First-principles data

r2SCAN meta-GGA predicts that TiSi5O12 (space group C2) has an E_ST(h⁺) of 0.68 eV and a self-trapped hole (STH) level above E_v of 1.91 eV.